{"compound": "H-passivated Si0.5Ge0.5(100)-2×1 (1 H/dimer atom) at an added O coverage of 0.8 atoms nm⁻²", "system": "reaction H2O(g) → O(surface) + H2(g), periodic surface cell, 1.23 nm² in area", "method": "rev-vdW-DF2//r²SCAN+rVV10", "remark": "r2SCAN+rVV10 missed its lab check on metals; a rebuilt layer, which a real surface needn't reach; one random arrangement of the alloy", "mean reaction energy (from zero up to this coverage) [eV]": -1.03}
{"compound": "H/Ge(100), coverage 1.6 H nm⁻², adsorbed on the clean p(2×2) buckled-dimer reconstruction", "system": "reaction H(g) → H(surface), periodic surface cell, 1.28 nm² in area", "method": "r²SCAN+rVV10", "remark": "this method missed its lab check on metals", "mean reaction energy (from zero up to this coverage) [eV]": -2.95}
{"compound": "initially clean Al(110) after adsorption of 8.9 Cl atoms per nm²", "system": "reaction HCl(g) → Cl(surface) + 1/2 H2(g), periodic surface cell, 0.90 nm² in area", "method": "RPBE//r²SCAN+rVV10", "remark": "r2SCAN+rVV10 missed its lab check; a rebuilt layer, which a real surface needn't reach", "mean reaction energy (from zero up to this coverage) [eV]": -1.11}
{"compound": "Cl-adsorbed β-Si3N4(10-10) (6.0 atoms/nm² added to the pristine surface)", "system": "reaction HCl(g) → Cl(surface) + 1/2 H2(g), periodic surface cell, 1.32 nm² in area", "method": "RPBE//r²SCAN+rVV10", "remark": "not checked against measurements; a rebuilt layer, which a real surface needn't reach", "mean reaction energy (from zero up to this coverage) [eV]": -0.92}
{"compound": "rearranged form of α-cristobalite SiO2(101) with NH2, after replacing 4.9 NH2 per nm² by Cl", "system": "reaction NH2(surface) + HCl(g) → Cl(surface) + NH3(g), periodic surface cell, 1.63 nm² in area", "method": "r²SCAN+rVV10", "remark": "not checked against measurements; the surface is metastable, as it has a lower form", "mean reaction energy (from zero up to this coverage) [eV]": -0.28, "mean reaction energy (from 3.7 per nm² up to this coverage) [eV]": -0.25}
{"compound": "partially I-substituted Si(111):H (one H per top Si atom, 5.2 H nm⁻² exchanged for I)", "system": "reaction H(surface) + HI(g) → I(surface) + H2(g), periodic surface cell, 1.15 nm² in area", "method": "HSE06//r²SCAN+rVV10", "remark": "r2SCAN+rVV10 missed its lab check on metals", "mean reaction energy (from zero up to this coverage) [eV]": -0.55, "mean reaction energy (from 2.6 per nm² up to this coverage) [eV]": -0.37}
{"compound": "initially bare α-Al2O3(0001) with 0.7 × 10¹⁴ O atoms/cm² each replaced by 2 Br", "system": "reaction O(surface) + 2 HBr(g) → 2 Br(surface) + H2O(g), periodic surface cell, 1.37 nm² in area", "method": "HSE06//r²SCAN+rVV10", "remark": "not checked against measurements", "mean reaction energy (from zero up to this coverage) [eV]": -1.65}
{"compound": "initially bare Ru(10-10), after adsorbing 1.1 O per nm²", "system": "reaction H2O(g) → O(surface) + H2(g), 0.92 nm² cell", "method": "rev-vdW-DF2//r²SCAN+rVV10", "remark": "r2SCAN+rVV10 missed its lab check; its electronic state is in doubt; r2SCAN+rVV10's magnetism here may be an artefact", "mean reaction energy (from zero up to this coverage) [eV]": -0.43}
{"compound": "initially bare diamond(100), with symmetric dimers (2×1), after adsorbing 23.7 H per nm²", "system": "reaction 1/2 H2(g) → H(surface), 1.01 nm² cell", "method": "r²SCAN+rVV10", "remark": "this method missed its lab check on metals; a rebuilt layer, which a real surface needn't reach; r2SCAN+rVV10's magnetism here may be an artefact", "mean reaction energy (from zero up to this coverage) [eV]": -1.35, "mean reaction energy (from 19.8 per nm² up to this coverage) [eV]": -0.21}
{"compound": "initially clean monoclinic ZrO2(-111) with 5.3 O per nm² each replaced by 2 Br", "system": "reaction O(surface) + 2 HBr(g) → 2 Br(surface) + H2O(g), periodic surface cell, 1.33 nm² in area", "method": "rev-vdW-DF2//r²SCAN+rVV10", "remark": "not checked against measurements; a rebuilt layer, which a real surface needn't reach", "mean reaction energy (from zero up to this coverage) [eV]": -0.84, "mean reaction energy (from 3.0 per nm² up to this coverage) [eV]": 0.18}
{"compound": "initially bare wurtzite ZnO(10-10) with 1.5 O per 100 Å² replaced by S", "system": "reaction O(surface) + H2S(g) → S(surface) + H2O(g), periodic surface cell, 1.34 nm² in area", "method": "r²SCAN+rVV10", "remark": "not checked against measurements", "mean reaction energy (from zero up to this coverage) [eV]": -1.22, "mean reaction energy (from 0.7 per nm² up to this coverage) [eV]": -1.22}
{"compound": "initially clean Rh(100) after adsorption of 0.9 O atoms per nm²", "system": "reaction H2O(g) → O(surface) + H2(g), periodic surface cell, 1.15 nm² in area", "method": "r²SCAN+rVV10", "remark": "this method missed its lab check; its electronic state is in doubt", "mean reaction energy (from zero up to this coverage) [eV]": 0.16}
{"compound": "rearranged form of hydroxylated hexagonal La2O3(0001), with OH, after replacing 7.5 OH per nm² by Br", "system": "reaction OH(surface) + HBr(g) → Br(surface) + H2O(g), 1.20 nm² cell", "method": "HSE06//r²SCAN+rVV10", "remark": "not checked against measurements; a rebuilt layer, which a real surface needn't reach", "mean reaction energy (from zero up to this coverage) [eV]": -0.94, "mean reaction energy (from 5.0 per nm² up to this coverage) [eV]": -1.07}
{"compound": "initially bare monoclinic HfO2(-111), after adsorbing 1.5 HF per nm²", "system": "reaction HF(g) → HF(surface, split or whole), 1.31 nm² cell", "method": "rev-vdW-DF2//r²SCAN+rVV10", "remark": "not checked against measurements", "mean reaction energy (from zero up to this coverage) [eV]": -1.94, "mean reaction energy (from 0.8 per nm² up to this coverage) [eV]": -1.93}
{"compound": "InP(110) + 1.4 Cl/nm² (adsorbed on the bare surface)", "system": "reaction 1/2 Cl2(g) → Cl(surface), periodic surface cell, 1.47 nm² in area", "method": "r²SCAN+rVV10", "remark": "this method missed its lab check on metals", "mean reaction energy (from zero up to this coverage) [eV]": -1.70}
{"compound": "initially clean Ir(111) after adsorption of 7.9 N atoms per nm²", "system": "reaction N(g) → N(surface), periodic surface cell, 0.76 nm² in area", "method": "rev-vdW-DF2//r²SCAN+rVV10", "remark": "r2SCAN+rVV10 missed its lab check", "mean reaction energy (from zero up to this coverage) [eV]": -4.98}
{"compound": "hydroxylated β-Ga2O3(010) (terminal OH: 5.8 nm⁻², bridging OH: 5.8 nm⁻²) after 5.8 OH → Cl substitutions per nm²", "system": "reaction OH(surface) + 1/2 Cl2(g) → Cl(surface) + 1/2 O2(g) + 1/2 H2(g), periodic surface cell, 1.37 nm² in area", "method": "RPBE//r²SCAN+rVV10", "remark": "not checked against measurements", "mean reaction energy (from zero up to this coverage) [eV]": 1.16}
{"compound": "initially clean Ni(100) after adsorption of 12.5 S atoms per nm²", "system": "reaction S(g) → S(surface), periodic surface cell, 0.96 nm² in area", "method": "RPBE//r²SCAN+rVV10", "remark": "r2SCAN+rVV10 missed its lab check; a rebuilt layer, which a real surface needn't reach; its electronic state is in doubt; this coverage is unstable against its neighbours, or a lower structure was missed", "mean reaction energy (from zero up to this coverage) [eV]": -4.16}
{"compound": "initially clean Cu(111) after adsorption of 1.5 I atoms per nm²", "system": "reaction I(g) → I(surface), periodic surface cell, 0.66 nm² in area", "method": "rev-vdW-DF2//r²SCAN+rVV10", "remark": "r2SCAN+rVV10 missed its lab check", "mean reaction energy (from zero up to this coverage) [eV]": -2.82}
{"compound": "GaN(10-10) from a bare start, with 3.0 N per nm² substituted, each by 3 Cl", "system": "reaction N(surface) + 3 HCl(g) → 3 Cl(surface) + NH3(g), periodic surface cell, 0.99 nm² in area", "method": "r²SCAN+rVV10", "remark": "not checked against measurements; a rebuilt layer, which a real surface needn't reach", "mean reaction energy (from zero up to this coverage) [eV]": -3.88, "mean reaction energy (from 2.0 per nm² up to this coverage) [eV]": -2.88}
{"compound": "H/NiSi(010) (coverage 28.3 atoms nm⁻², clean starting surface, Pnma cell with b shortest)", "system": "reaction 1/2 H2(g) → H(surface), periodic surface cell, 1.13 nm² in area", "method": "rev-vdW-DF2//r²SCAN+rVV10", "remark": "not checked against measurements; a rebuilt layer, which a real surface needn't reach; the starting surface has a lower form", "mean reaction energy (from zero up to this coverage) [eV]": -0.08, "mean reaction energy (from 21.3 per nm² up to this coverage) [eV]": 0.16}
{"compound": "RuAl(110) + 8.0 S/nm² (adsorbed on the bare surface)", "system": "reaction S(g) → S(surface), periodic surface cell, 1.00 nm² in area", "method": "r²SCAN+rVV10", "remark": "this method missed its lab check; r2SCAN+rVV10's magnetism here may be an artefact", "mean reaction energy (from zero up to this coverage) [eV]": -5.28}
{"compound": "initially bare Pt(111), after adsorbing 1.2 Br per nm²", "system": "reaction Br(g) → Br(surface), 0.80 nm² cell", "method": "rev-vdW-DF2//r²SCAN+rVV10", "remark": "r2SCAN+rVV10 missed its lab check; r2SCAN+rVV10's magnetism here may be an artefact", "mean reaction energy (from zero up to this coverage) [eV]": -2.78}
{"compound": "rearranged form of amorphous InGaZnO4 with OH, after adsorbing 1.7 HCl per nm²", "system": "reaction HCl(g) → HCl(surface, split or whole), 1.16 nm² cell", "method": "rev-vdW-DF2//r²SCAN+rVV10", "remark": "not checked against measurements; a rebuilt layer, which a real surface needn't reach; one patch of a glass that a learned potential made", "mean reaction energy (from zero up to this coverage) [eV]": -1.70, "mean reaction energy (from 0.9 per nm² up to this coverage) [eV]": -1.48}
{"compound": "O/ML-MoS2 at 0.7 O per nm²", "system": "reaction H2O(g) → O(surface) + H2(g), periodic surface cell, 1.40 nm² in area", "method": "r²SCAN+rVV10", "remark": "not checked against measurements", "mean reaction energy (from zero up to this coverage) [eV]": 1.93}
{"compound": "hydroxylated anatase TiO2 (001) (4.7 terminal OH nm⁻²) loaded with 0.8 HCl nm⁻²", "system": "reaction HCl(g) → HCl(surface, split or whole), periodic surface cell, 1.28 nm² in area", "method": "HSE06//r²SCAN+rVV10", "remark": "not checked against measurements; a rebuilt layer, which a real surface needn't reach", "mean reaction energy (from zero up to this coverage) [eV]": -0.64}
{"compound": "rearranged form of bare C54-TiSi2(001), after adsorbing 3.8 H per nm²", "system": "reaction 1/2 H2(g) → H(surface), periodic surface cell, 1.57 nm² in area", "method": "r²SCAN+rVV10", "remark": "not checked against measurements", "mean reaction energy (from zero up to this coverage) [eV]": -0.22, "mean reaction energy (from 0.6 per nm² up to this coverage) [eV]": -0.19}
{"compound": "initially clean W(110) after adsorption of 4.7 F atoms per nm²", "system": "reaction 1/2 F2(g) → F(surface), periodic surface cell, 0.85 nm² in area", "method": "rev-vdW-DF2//r²SCAN+rVV10", "remark": "r2SCAN+rVV10 missed its lab check", "mean reaction energy (from zero up to this coverage) [eV]": -3.91, "mean reaction energy (from 3.5 per nm² up to this coverage) [eV]": -3.88}
{"compound": "TiN(100) + 16.8 F/nm² (adsorbed on the bare surface)", "system": "reaction F(g) → F(surface), periodic surface cell, 0.71 nm² in area", "method": "rev-vdW-DF2//r²SCAN+rVV10", "remark": "not checked against measurements; a rebuilt layer, which a real surface needn't reach; the slab may be too thin", "mean reaction energy (from zero up to this coverage) [eV]": -4.86}
{"compound": "AlN(10-10), with one NH2 on each top Al and one H on each top N, after adsorbing 6.5 HCl per nm²", "system": "reaction HCl(g) → HCl(surface, split or whole), periodic surface cell, 0.93 nm² in area", "method": "r²SCAN+rVV10", "remark": "not checked against measurements", "mean reaction energy (from zero up to this coverage) [eV]": -1.44, "mean reaction energy (from 4.3 per nm² up to this coverage) [eV]": -1.18}
{"compound": "NiAl(110) + 8.7 O/nm² (adsorbed on the bare surface)", "system": "reaction 1/2 O2(g) → O(surface), periodic surface cell, 0.92 nm² in area", "method": "r²SCAN+rVV10", "remark": "this method missed its lab check; a rebuilt layer, which a real surface needn't reach; r2SCAN+rVV10's magnetism here may be an artefact", "mean reaction energy (from zero up to this coverage) [eV]": -3.81, "mean reaction energy (from 4.3 per nm² up to this coverage) [eV]": -3.96}